Calculated properties

| Crystal | Space group | Functional | Result |
|---|---|---|---|
| monoclinic KBiGeS4 | P21/c | r²SCAN+rVV10 | C46 -0.3 GPa |
| tetragonal Sc4Ru5Sn | P4/mmm | DFT-r2SCAN | C11 289 GPa; C12 98.7 GPa; C13 96.0 GPa; C33 291 GPa; C44 55.8 GPa; C66 68.0 GPa |
| Na2C6O4Br2·4H2O | P-1 | r²SCAN+rVV10 | C11 38.0 GPa; C12 10.5 GPa; C13 17.3 GPa; C22 71.7 GPa; C23 23.8 GPa; C33 62.4 GPa |
| monoclinic BaP3 | C2/m | r²SCAN+rVV10 | C11 81.9 GPa; C12 33.8 GPa; C13 27.7 GPa; C22 82.0 GPa; C23 35.0 GPa; C33 83.5 GPa |
| monoclinic Ba3Pd2Sn4 | C2/m | DFT-r2SCAN | C46 0.8 GPa |
| rhombohedral ScAl(BO3)2 | R-3 | DFT-r2SCAN | C15 -24.8 GPa |
| monoclinic ferrous oxide (FeO) | C2/c | r²SCAN+U | C46 11.8 GPa |
| rhombohedral Ag3Bi3ZrSe8 | R-3m | r²SCAN+rVV10 | C11 102 GPa; C12 40.4 GPa; C13 42.0 GPa; C33 66.9 GPa; C44 17.6 GPa; C14 -6.6 GPa |